At the PBE0@PBE level, ordered AlP0.5As0.25Sb0.25 (Pmm2) (under uniaxial strain of +1.5% in the [100] direction) shows a computed band gap Eg of 2.0 eV. At the GGA-PBE level, IrPtNi2Si4 (Pm) (remark: doubtful: it includes the strain energy of another functional's geometry) shows an E_form of -0.6 eV atom⁻¹. At the r²SCAN level, ordered InTe0.5Se0.25S0.25 (P3m1) shows a computed direct band gap of 0.415 eV. According to GGA-PBE, a sheet of CuSnO2 (+1.5% biaxial strain in its plane) has an energy relative to the unstrained structure of 4.612 meV/atom. At the PW91 level, monoclinic lithium metaborate (at 6 GPa) (remark: doubtful) shows a hole effective mass (harmonic mean over directions) of 2.490 m₀. At the GGA-PBE level, ordered CuIn0.5Ga0.5O2 (Pnnm) (biaxially strained by +2% in the (100) plane) (remark: doubtful: the gap is so narrow that the bands may be inverted) shows a hole effective mass (harmonic mean over directions) of 2.502 m₀. According to MACE-MPA-0 (machine-learned potential), Ti3Co2Al2 (C2/m) (biaxially strained by +0.75% in the (001) plane) has a cell volume per atom of 14 Å³/atom. According to GGA-PBEsol, V2MoSe6 (P42/mnm) has an E_form of -0.5 eV atom⁻¹. At the HSE06 level, ordered Mg0.5Zn0.5WO3 (R3) shows a computed band gap Eg of 0.0 eV. According to MACE-MPA-0+D3(BJ) (machine-learned potential), BiIn2GaO6 (R3) has a VRH shear modulus G of 58.46 GPa, a VRH Young's modulus of 154.3 GPa, a second-order elastic constant C11 of 253.8 GPa, a second-order elastic constant C12 of 136.1 GPa, a second-order elastic constant C13 of 89.67 GPa and a second-order elastic constant C33 of 183.1 GPa. According to GGA-PBEsol, ordered Sc0.5In0.5N (R-3m) (remark: without LO-TO splitting) has a highest optical phonon frequency at Γ of 580 cm⁻¹. At the PET-MAD-S 1.6 (machine-learned potential) level, Sc4Te2Se (R-3m) shows a cell volume per atom of 25 Å³/atom. According to LDA, TaWCo4 (F-43m) (ISPIN = 1) (remark: doubtful: it includes the strain energy of another functional's geometry) has an energy relative to the ferromagnetically initialized state of -2.45 meV per Co atom. According to r²SCAN, Ga3As2Sb (I-4m2) has a VRH shear modulus G of 40.79 GPa, a VRH Young's modulus of 101.2 GPa, a second-order elastic constant C11 of 125.9 GPa, a second-order elastic constant C12 of 23.21 GPa and a second-order elastic constant C13 of 45.50 GPa. At the GGA-PBE level, YAl4N5 (Immm) shows an E_form of -1.1 eV atom⁻¹. According to GGA-PBEsol, CaCu5-type LaCo5 (under uniaxial strain of -0.5% in the [1-100] direction) has a net spin moment of 1.1 Bohr magnetons per atom. Measurements on unstrained LaCo5 (P6/mmm) find a saturation moment per atom of 1.22 μB.